With HSEsol, we obtain for BaCd2Sb2 [P-3m1] a ΔEf of -0.67 eV atom⁻¹.